* CoAuPd4Sn6 (space group P-3m1): MACE-MPA-0 (machine-learned potential) elastic constant C44 44.83 GPa, Hill-averaged Poisson ratio 0.365, vL (polycrystal) 3.656 km s⁻¹, polycrystalline transverse sound velocity 1.683 km s⁻¹, elastic Debye temperature θD 206.0 K
* ZrW2 (space group P63/mmc): SevenNet-0 (machine-learned potential) elastic constant C44 37.15 GPa, Hill-averaged Poisson ratio 0.406, vL (polycrystal) 4.468 km s⁻¹, polycrystalline transverse sound velocity 1.773 km s⁻¹, elastic Debye temperature θD 224.7 K
* TaPt2Pd (space group Pmmn), biaxial ε∥ = -0.8%, (001) plane: vdW-DF-C09 DOS within ~0.2 eV of EF 0.418 states/eV per atom
* Co4Ni3Ag (space group P-4m2): MACE-MPA-0 (machine-learned potential) (remark: without LO-TO splitting) highest Γ-point phonon frequency 245 cm^-1
* Hf4AgIn3 (space group I4/mmm), +3% biaxial strain in the (100) plane, other dimensions held: PBEsol DOS within ~0.2 eV of EF 0.800 states/eV per atom, strain energy 25.81 meV atom⁻¹, mean biaxial stress (tension positive) 6.538 GPa
* ZrCo7 (space group Fm-3m): r²SCAN volume 12.1 Å^3/atom
* Ca2LaPt2PdSn3 (space group Amm2): PET-OMat-S (machine-learned potential) bulk modulus 78 GPa
* Cu3As2O8 (space group P-1), ε_[100] = -2.25%, uniaxial: HSE06 (remark: not the ground state) calculated band gap 3.29 eV